Calculated properties

Compound; Space group; Case; Method; Result
Ni2SrGe; No. 194; -; DFT (r2SCAN); resistivity ρ at 300 K 12 μΩ-cm
CuPdCa2P2; No. 187; -; MACE-MPA-0 (machine-learned potential); mean atomic volume 19 Å3/atom
Al4PAs3; Amm2; at 4 GPa; MGGAC; calculated lowest direct band-gap energy E_dir 2.183 eV
Rh5Ti; No. 65; -; hybrid DFT (HSE06); Debye characteristic temperature from elastic data 499.7 K
Hg2Cd3Se5; No. 160; biaxially strained by +1% in the (10-10) plane, cell otherwise fixed; Stillinger-Weber (force field); lowest zone-center optical phonon frequency (negative if imaginary) 31.27 1/cm
TaHfGe; No. 129; -; DFT-LDA; mean density of states in a window of roughly ±0.4 eV centred on E_F 0.394 states/eV per atom
PdTiZr; No. 123; -; hybrid DFT (HSE06); "mean density of states in a window of roughly ±0.2 eV centred on E_F 0.525 states/eV per atom; modulus of rigidity (Hill average) 58.18 GPa; isotropic Young's modulus in the Voigt–Reuss–Hill (VRH) scheme 153.3 GPa; elastic modulus C11 228.3 GPa; elastic modulus C12 79.20 GPa; elastic modulus C13 114.7 GPa"
NaKTeBr6; No. 149; uniaxial [11-20] strain of -0.5%; hybrid DFT (HSE06); calculated VBM–CBM gap 3.3 eV